formula & case & method & remark & ⁷¹Ga quadrupolar coupling constant C_Q [MHz] & EFG asymmetry parameter η \\
\hline
InGaZnO$_4$ in a low-density amorphous state at 4.75 g/cm³ & Ga atom (bonded to 4 O; 3.02 Å from the defect) at an O vacancy (charge 0; the missing O was bonded to 2 In and 1 Zn; nearest metals Zn at 1.6 Å, In at 1.9 Å, In at 2.5 Å, Ga at 3.0 Å and Ga at 3.5 Å) & r2SCAN meta-GGA & such values missed their lab check; a learned potential made the glass & -17.7 & 0.66 \\